DFT results

Rb4SeTe in R-3m, rhombohedral | HLE16 | average high-frequency dielectric constant 2.686 | orientationally averaged refractive index in the long-wavelength limit 1.639
Cs2TiBr5I in I4mm, tetragonal, +1% biaxial strain in the (110) plane, other dimensions held | DFT-PBEsol (remark: doubtful) | average high-frequency dielectric constant 4.327 | orientationally averaged refractive index in the long-wavelength limit 2.080
Cs2AsNO6 in Pmm2, orthorhombic | DFT (LDA) | average high-frequency dielectric constant 2.696 | orientationally averaged refractive index in the long-wavelength limit 1.642
ScInO3 in Pna21 | r²SCAN+D3(BJ)-ATM | average high-frequency dielectric constant 4.543 | orientationally averaged refractive index in the long-wavelength limit 2.131